| Crystal | Space group | Case | Functional | Remark | Result |
|---|---|---|---|---|---|
| TiCo2Al2 intermetallic | I4/mmm | point defect Pb_Al, site fraction 1/10 | PBEsol | - | average DOS within approximately ±0.4 eV of the Fermi level 0.932 states/eV per atom; spin polarization around the Fermi energy -29.28 %; total spin magnetic moment of the cell 13.36 Bohr magnetons; highest spin moment of any atom 1.377 Bohr magnetons |
| ordered In0.5Ga0.5S | C2/m | - | rev-vdW-DF2 | - | heat of formation -0.7 eV atom⁻¹ |
| CoNi2Ga6 intermetallic | P-3m1 | (10-10) surface, film 10.4 angstroms in thickness | PBEsol | - | surface formation energy 1.6 J m-2 |
| alpha-MoB(100) surface | - | film 6.2 angstroms in thickness | PBEsol | - | average DOS within approximately ±0.2 eV of the Fermi level 0.707 states/eV per atom |
| cesium tin selenide (CsSnSe3) | P-1 | - | HSEsol | - | calculated band gap E_g 2.0 eV |
| potassium lithium zinc telluride (KLiZnTe2) | C2/m | (100) surface, film 18.0 angstroms in thickness | SCAN+rVV10 | doubtful: it includes the strain energy of another functional's geometry | surface formation energy 0.4 J m-2 |
| LuLi5 intermetallic | C2/m | - | PBEsol | - | average DOS within approximately ±0.4 eV of the Fermi level 0.645 states/eV per atom; Hill-averaged shear modulus G_H 7.97 GPa; Hill-averaged Young's modulus 20.93 GPa; ω_max(Γ) of the simulation cell 340.3 cm^-1; ν_H 0.314; longitudinal wave velocity of the polycrystalline aggregate 3.267 km s⁻¹ |
| Mg2Pd2In3 intermetallic | C2/m | (100) surface, film 9.1 angstroms in thickness | MS1 | - | work function φ 3.9 eV |
| Y3Pd2Zn intermetallic | P-3m1 | (10-10) surface, film 8.5 angstroms in thickness | HISS | - | calculated band gap E_g 0.0 eV |
| scandium silver telluride (ScAgTe2) | R3m | (11-20) surface, film 4.2 angstroms in thickness | HISS+SOC | - | VBM depth below vacuum 6.2 eV |
| L12 InPt3(311) surface | Pm-3m | film 7.2 angstroms in thickness | HISS | doubtful: it includes the strain energy of another functional's geometry | surface formation energy 1.9 J m-2 |
| Al2PAs | Pca21 | (100) surface, 10.2 Å film | r2SCAN | - | CBM depth below vacuum 4.1 eV |
| MnFe3 intermetallic | I4/mmm | (100) surface, film 5.1 angstroms in thickness | PBEsol | doubtful | net magnetic moment μ 2.2 μ_B/atom |
| lanthanum zirconium oxide (La4Zr3O12) | R-3 | - | PBE0 | - | calculated widest gap in the density of states around E_F 6.306 eV; calculated energy gap between occupied and unoccupied states 6.306 eV |
| Co2NiAl intermetallic | I-4m2 | (100) surface, film 7.3 angstroms in thickness | HSE06 | - | average DOS within approximately ±0.2 eV of the Fermi level 0.203 states/eV per atom; spin polarization around the Fermi energy 12.67 %; highest spin moment of any atom 2.215 Bohr magnetons |
| ordered InSe0.5S0.5 | P6_3mc | - | MS-B86bl | doubtful: it includes the strain energy of another functional's geometry | heat of formation -0.5 eV atom⁻¹ |